First-principles data

crystal  system  theory  remark  result
amorphous SiO2 with 4.1 OH per nm²  reaction O-H* + Ru(tmm)(CO)3 → O-Ru(CO)3(tmm·H)* (Ru(tmm)(CO)3 = tricarbonyl(trimethylenemethane)ruthenium) at a full inhibitor layer of butylphosphonic acid (bound by BuPO3H2 + OH* → PC4H10O3* + H2O; 3.4 per nm²), less one molecule per cell,, 1.45 nm² cell  rev-vdW-DF2//r²SCAN+rVV10  not checked against measurements; one patch of a glass that a learned potential made; the slab has a lower form  transition-state energy referenced to the reactants at infinite separation 1.21 eV; ΔE‡ (from the adsorbed state) 1.81 eV; E_TS(inhibited) − E_TS(uninhibited), each at its best site 0.97 eV; ΔE_r for forming the adsorbed products from the non-interacting reactants 0.33 eV
tetragonal (P42/nmc) HfO2 with Sr on 3.12% of the cation sites and compensating vacancies on 1.56% of the O sites  clamped to the polar phase's (111) plane at +2% biaxial strain, in its own lowest orientation, one quasi-random Hf31SrO63 cell  LDA  not checked against measurements; the tetragonal cell is distorted, and is tetragonal only on average  shortest edge length of the pseudo-cubic unit cell 5.040 Å; second-longest pseudocubic lattice parameter 5.055 Å; largest pseudocubic lattice parameter 5.160 Å